First-principles data

DFT-PBEsol run on Pb4S2SeTe (Pmm2), Bi substituting for Te, 1 in 4 (remark: doubtful) finished: substitutional energy = 1.25 eV
r2SCAN+D3(BJ) run on ZrTi₂SnS₈ (P3m1, No. 156), Cl_S (site 2 of 8), 1 out of 24 finished: substitutional energy = -0.40 eV
DFT-r2SCAN run on Ca₂AuGa (Fm3̄m, No. 225), Al_Ga, 1 out of 8 finished: substitutional energy = 0.63 eV
DFT-HSE06 run on Ca2MgAl3 (R-3m), In substituting for Al, 1 in 24 finished: substitutional energy = -0.23 eV
r2SCAN+rVV10+SOC run on Y₂SnTe₄ (P1̄, No. 2), Pb_Sn, 1 out of 5 (remark: doubtful: it includes the strain energy of another functional's geometry) finished: substitutional energy = -0.33 eV
DFT-HSE06 run on RuIrNi₂Al₄ (R3̄m, No. 166), In_Ir, 1 out of 4 finished: substitutional energy = 4.00 eV
AM05 run on CoPdP (P4/nmm, No. 129), Rh_Co, 1 out of 8 (remark: doubtful: it includes the strain energy of another functional's geometry) finished: substitutional energy = 0.27 eV
N12 run on ordered InTe₀.₅Se₀.₅ (P6̄m2, No. 187), Zn_In (next to 1 In and 3 Te), 1 out of 16 (remark: doubtful: it includes the strain energy of another functional's geometry) finished: substitutional energy = 0.49 eV
SOGGA11 run on Sr₂SnF₈ (C2/m, No. 12), Nb_Sn, 1 out of 4 (remark: doubtful: it includes the strain energy of another functional's geometry) finished: substitutional energy = -2.20 eV
DFT-r2SCAN run on Ni₃O₈ (R3̄, No. 148), S_O (4-fold site), 1 out of 24 (remark: not the ground state) finished: substitutional energy = 0.76 eV
PET-OMAD-S (machine-learned potential) run on Pd3Ag5 (Cmmm), Au substituting for Ag (site 2 of 3), 1 in 20 finished: substitutional energy = -0.17 eV
SevenNet-0 (machine-learned potential) run on Mg₅Si₃ (I4/mcm, No. 140), Zn_Mg (5-fold site), 1 out of 40 (remark: doubtful: the cells may differ in a second way, such as a distortion that only some of them made, so their differences needn't come from the stated change) finished: substitutional energy = 0.15 eV
AM05 run on BaPtN (P4₂/mmc, No. 131), Pb_Pt, 1 out of 8 (remark: doubtful: it includes the strain energy of another functional's geometry) finished: substitutional energy = 3.10 eV
vdW-DF3-opt1 run on Al₃AsSb₂ (Pm, No. 6), Zn_Al (site 4 of 6), 1 out of 12 (remark: doubtful: it includes the strain energy of another functional's geometry) finished: substitutional energy = 0.79 eV
DFT-HSE06 run on K₂H₆PbO₆ (R3̄, No. 148), Se_O, 1 out of 24 finished: substitutional energy = 2.40 eV
DFT-r2SCAN run on delta-WN (P-6m2), Re substituting for W, 1 in 18 finished: substitutional energy = 0.72 eV
r2SCAN+rVV10 run on K₂LiScCl₆ (I4/m, No. 87), Cs_K, 1 out of 10 finished: substitutional energy = -0.21 eV
optB88-vdW run on SrPd₄In₆ (I4̄2m, No. 121), Zn_Pd, 1 out of 12 (remark: doubtful: it includes the strain energy of another functional's geometry) finished: substitutional energy = 0.89 eV
DFT-HSE06 run on Zr2NbRh (P4/mmm), Pd substituting for Rh, 1 in 8 finished: substitutional energy = 0.32 eV
r2SCAN+SOC run on Cu3Au-type NbIr₃, Pb_Ir, 1 out of 24 finished: substitutional energy = 3.16 eV
DFT-HSE06 run on PbCd₂STe₂ (P3m1, No. 156), Hg_Cd (next to 4 Te), 1 out of 8 finished: substitutional energy = 0.66 eV
DFT-PBEsol run on LiAuP2 (C2/m), Zn substituting for Au, 1 in 12 (remark: doubtful) finished: substitutional energy = 0.50 eV
r2SCAN+D3(BJ) run on In4GaAl2As7 (Cm), Sb substituting for As (site 3 of 7), 1 in 21 (remark: doubtful: it includes the strain energy of another functional's geometry) finished: substitutional energy = 0.59 eV
DFT-HSE06 run on gamma-Ba₄Ta₂O₉ (P6₃/m, No. 176), P_O (4-fold site), 1 out of 18 finished: substitutional energy = 5.29 eV
r2SCAN+D3(BJ) run on 2H-NbS₂, Sr_Nb, 1 out of 8 finished: substitutional energy = 2.61 eV
DFT-r2SCAN run on Fe₂NiTe₂, Co_Fe in a sheet, 1 out of 8 (remark: doubtful) finished: substitutional energy = 0.11 eV
rev-vdW-DF2 run on TaWGe (P31m, No. 157), Nb_Ta, 1 out of 9 (remark: doubtful: it includes the strain energy of another functional's geometry) finished: substitutional energy = -0.13 eV
r2SCAN+D3(BJ) run on zincblende MgSe, Ti_Mg, 1 out of 27 (remark: doubtful: it includes the strain energy of another functional's geometry) finished: substitutional energy = 1.48 eV
DFT-HSE06 run on PtPd₅Cu₆ (C2/m, No. 12), Ag_Cu (next to 6 Pd and 2 Pt), 1 out of 18 (remark: doubtful: it includes the strain energy of another functional's geometry) finished: substitutional energy = 0.54 eV
r2SCAN+D3(BJ) run on ZnSnPSb (I2₁2₁2₁, No. 24), C_P, 1 out of 8 finished: substitutional energy = 2.94 eV
DFT-PBEsol run on GaAl₂Sb₃ (P2, No. 3), In_Ga, 1 out of 4 finished: substitutional energy = 0.14 eV
r2SCAN+D3(BJ) run on TaS2 (R-3m), Pb substituting for Ta, 1 in 8 finished: substitutional energy = 4.06 eV